Calculated properties

| Formula | Space group | Case | Theory | Remark | Result |
|---|---|---|---|---|---|
| Zr2Ir3CuSi4 | P-4m2 | +3% biaxial strain in the (001) plane, other dimensions held | DFT-HSE06 | - | calculated E_gap 0.00 eV |
| triclinic C4H5IN2O | P-1, No. 2 | - | PBEsol+D3 | - | hole effective mass m_h* harmonically averaged over directions 3.175 m0 |
| rhombohedral Sc2BiS | R-3m, No. 166 | - | MACE-MPA-0 (machine-learned potential) | - | B_0 76 GPa |
| CoPd2 | C2/m | spins ferromagnetic | DFT-PBEsol | without LO-TO splitting | highest Γ-point phonon frequency 265 1/cm |
| orthorhombic Ti3Sn | Pmmn, No. 59 | - | DFT-r2SCAN | - | average volume per atom 17.9 A^3/atom |
| Ta3WCo8 | R3m | spins ferromagnetic | SCAN+rVV10 | - | magnetic moment per atom 0.99 μ_B/atom |
| tetragonal BeHgSiSe4 | I-4, No. 82 | - | DFT-PBEsol | doubtful | mean high-frequency relative permittivity 8.706; directionally averaged long-wavelength refractive index 2.951 |
| tetragonal Ti3MoRu3Co | P4mm, No. 99 | (100) biaxial strain, ε = +1% | DFT-HSE06 | - | calculated E_gap 0.00 eV |
| K2AlF6 | P-3m1 | at 15 GPa | DFT-r2SCAN | - | average volume per atom 10.9 A^3/atom |
| C2H6Zn | P21/c | at 3 GPa | HSE06+D3 | - | m_e* 1.63 m0 |
| tetragonal BaNiGe3 | I4mm, No. 107 | - | TM | doubtful: it includes the strain energy of another functional's geometry | ΔE_f -0.52 eV atom⁻¹ |
| hexagonal Mn2Co3Si | P63/mmc, No. 194 | same cell size and shape as Ti2Co3Si | MACE-MPA-0 (machine-learned potential) | - | B_0 126 GPa |